{"compound": "amorphous InGaZnO4", "system": "Ga atom (bonded to 5 O; 3.43 Å from the defect) at an O vacancy holding two H (charge 0; as two H on metals; the missing O was bonded to 2 In, 1 Ga and 1 Zn; nearest metals Ga at 2.1 Å, In at 2.2 Å, Zn at 2.3 Å, In at 2.5 Å and Zn at 3.2 Å)", "method": "r2SCAN", "remark": "such values missed their lab check; a learned potential made the glass; the sign means little, as η is near 1", "C_Q (e²qQ/h) of ⁷¹Ga [MHz]": 13.6, "asymmetry parameter η of the electric field gradient tensor": 0.91}